compound & system & method & remark & activation barrier relative to the adsorbed reactant [eV] \\
\hline
reaction Ru(EtCp)(dmpd)* → Ru(dmpd)* + (EtCp)* on Ru(0001) precovered with 5.0 H per nm² & 1.59 nm² cell, dmpd: 2,4-dimethylpentadienyl & rev-vdW-DF2 & this method missed its lab check on clean surfaces' barriers; the search may have missed a lower arrangement of the layer; DFT didn't follow the whole path; the saddle is mainly another motion than the bond's breaking & 1.07 \\
the reaction SiH2N(CH3)2* → N(CH3)2* + SiH2* on Mo(321) & - & rev-vdW-DF2 & this method missed its lab check & 0.35 \\